Calculated properties

r2SCAN+U run on Mn5FeP6O24 [P1] finished: total magnetic moment per atom = 0.03 μ_B/atom